Task: estimate the HSE06 result for SrInSn4 intermetallic (space group C2/m, No. 12).
Answer: theoretical band gap Eg 0.00 eV

Q: What does evGW@r²SCAN give for TlNa2PO4 (space group Imm2, No. 44)?
A: The theoretical Eg^dir is 6.092 eV.

Q: What does PBEsol give for InCrO2 (space group R-3m) (+0.5% biaxial strain in the (11-20) plane)?
A: The D(E) averaged from about 0.2 eV below to about 0.2 eV above EF is 0.344 states/eV per atom, the average band velocity magnitude at EF is 2.516 10⁵ m/s, the spin polarisation near the Fermi level is 66.62 %, the largest atomic spin magnetic moment is 2.463 Bohr magnetons, the E_strained − E_unstrained is 0.541 meV atom⁻¹ and the mean in-plane stress σ∥ (positive = tensile) is 1.331 GPa.

Q: What does HSE06 give for MgScCu (space group Cmcm) (remark: doubtful: it includes the strain energy of another functional's geometry)?
A: The ΔHf is -0.16 eV per atom.

Task: estimate the HSE06 result for Na2TaNbO6 (space group Imm2).
Answer: ΔHf -2.64 eV per atom

Q: What does AM05 give for Ru3TiAl2 intermetallic (space group P-3m1, No. 164)?
A: The volume is 13.5 Å³ per atom.

Task: estimate the PBEsol+U result for the barium gold oxide BaAu2O2 (space group I4_1/amd, No. 141).
Answer: directionally averaged hole effective mass (harmonic mean) 0.360 m0

Task: estimate the MACE-MPA-0 (machine-learned potential) result for InBiS2 (space group C2/m).
Answer: volume 27.4 Å³ per atom

Task: estimate the HSE12s result for the tantalum niobium nitride Ta2NbN3 (space group Ima2, No. 46).
Answer: theoretical band gap Eg 0.00 eV

Task: estimate the HSE06 result for BaSr2Bi2 intermetallic (space group P-3m1, No. 164) (with the lattice vectors of BaSr2Sb2) (remark: doubtful: two programs disagree under PBEsol).
Answer: theoretical Eg^dir 1.514 eV

Q: What does HSE06 give for the yttrium lutetium gallium boride Y3LuGa2B2 (space group Cm, No. 8)?
A: The volume is 19.9 Å³ per atom.

Q: What does BEEF-vdW give for Y6Zn4AlGa intermetallic (space group C2/m, No. 12)?
A: The ΔHf is -0.43 eV per atom.

Task: estimate the r²SCAN result for AlInWO6 (space group P312) (-2% biaxial strain in the (10-10) plane) (remark: without LO-TO splitting).
Answer: maximum zone-center phonon frequency (no LO-TO splitting) 877 1/cm

Q: What does HSE06 give for VNi5 (space group C2/m) (+0.5% uniaxial strain along [001])?
A: The theoretical band gap Eg is 0.00 eV.

Task: estimate the LDA result for cubic BN (uniaxial strain ∥ [001]: +2%).
Answer: E_strained − E_unstrained 5.398 meV atom⁻¹ and uniaxial normal stress (compression negative) 15.11 GPa

Task: estimate the EAM (force field) result for MoAl2Cu intermetallic (space group P4/mmm, No. 123) (remark: doubtful: it relaxed to a cell whose proportions differ from the given one's by over 8%).
Answer: G_Hill 31.95 GPa, modulus of elasticity (Hill average) 87.14 GPa, single-crystal elastic constant C11 174.9 GPa, single-crystal elastic constant C12 54.44 GPa, single-crystal elastic constant C13 87.66 GPa and single-crystal elastic constant C33 150.2 GPa

Task: estimate the PBEsol result for the lithium copper hydride LiCuH (space group P4/mmm, No. 123).
Answer: compression modulus 70 GPa

Task: estimate the HSE06 result for hexagonal Mn3Ge ((11-20) biaxial strain, ε = +2.4%).
Answer: frequency of the lowest Γ-point optical mode (negative values denote imaginary frequencies) 83.37 1/cm

Q: What does PBEsol give for CaPdZnGe (space group R3m)?
A: The ΔHf is -0.53 eV per atom.

Q: What does PBEsol give for ordered Cs0.5Na0.5Br (space group R-3m, No. 166) (3 GPa)?
A: The theoretical Eg^dir is 4.180 eV.

Q: What does MS-PBEl give for the yttrium aluminum antimonide Y3AlSb4 (space group R3m, No. 160)?
A: The ΔHf is -0.48 eV per atom.

Task: estimate the HSE06 result for the niobium tungsten titanium oxide NbWTiO9 (space group P3m1, No. 156).
Answer: net magnetic moment μ 0.25 μ_B/atom

Q: What does r²SCAN+D3(BJ)-ATM give for Th2NAsO (space group P3m1, No. 156) (remark: without LO-TO splitting)?
A: The maximum zone-center phonon frequency (no LO-TO splitting) is 492 1/cm.

Q: What does r²SCAN+D3(BJ)-ATM give for stannite CdCu2GeSe4 (space group I-42m, No. 121) (uniaxial strain ∥ [100]: -0.8%)?
A: The E_strained − E_unstrained is 0.191 meV atom⁻¹ and the uniaxial normal stress (compression negative) is -0.333 GPa.